Simulation summary

According to HSE06 (partly with r2SCAN force constants) + T-matrix and Boltzmann transport, an Al_Hf center in m-hafnia (charge -1, defect conc. 1E20 cm-3, w/o free-carrier scattering) (remark: the same calculation in r2SCAN missed its lab check on dopants that give free carriers; the defect's scattering is probably a little low; the host's anharmonic force constants fit less well than usual) has a mean phonon scattering rate at 1.5 THz due solely to defect-induced IFC changes of 5.1 ns⁻¹, a mean phonon scattering rate at 2 THz due solely to defect-induced IFC changes of 47 ns⁻¹, a mean phonon scattering rate at 3 THz due solely to defect-induced IFC changes of 82 ns⁻¹, a mean phonon scattering rate at 4 THz due solely to defect-induced IFC changes of 66 ns⁻¹, a mean phonon scattering rate at 6 THz due solely to defect-induced IFC changes of 70 ns⁻¹ and a mean phonon scattering rate at 8 THz due solely to defect-induced IFC changes of 88 ns⁻¹.